First-principles data

Calculations on H at the Σ11 symmetric tilt grain boundary of bcc Mo with boundary plane (332) and tilt axis [1-10] (solute in its most stable interstitial site, area per solute 0.93 nm²) with r²SCAN (remark: this method missed its lab check) yield a segregation energy with respect to the interstitial solute in bulk Mo (negative if bound) of -0.83 eV.